First-principles data

1. yttrium niobate (YNbO4) [P-4m2, no. 115], at 5 GPa: SCAN (remark: doubtful) hole conductivity effective mass (directional harmonic mean) 1.348 m0
2. Ge5SiN8 [I-4], +2% biaxial strain in the (001) plane: DFT-PBEsol (remark: doubtful) hole conductivity effective mass (directional harmonic mean) 1.462 m0